We ran r2SCAN-D4/SMD//B3LYP-D4 on the aqueous cleavage of the Si-N bond of Si(CH3)(NH2)2-NHSiH3 (a cluster model of SiCN) by HF (3 further explicit waters, etchant at 1 mol/L, associative path) (remark: this method missed its lab check) and found that its Gibbs energy of the seventh transition state relative to the separated reactants (Si-N breaks, 25 °C) is -6.5 kJ/mol and its ΔGPC relative to isolated reactants (T = 25 °C) is -72.7 kJ mol⁻¹.